(100) ordered AlSb0.5As0.5 surface (Pmn2_1) / r2SCAN+rVV10 / specific surface energy: 0.72 J/m2
(100) Ru2Tm3La2 surface (P-1) / DFT (PBEsol) / specific surface energy: 1.00 J/m2
Hf3Os2Pd2 (I4/mmm), (001) surface / DFT (r2SCAN) / specific surface energy: 1.86 J/m2
(11-1) CdTl3Cl5 surface (C2/m) / r2SCAN+rVV10 / specific surface energy: 0.33 J/m2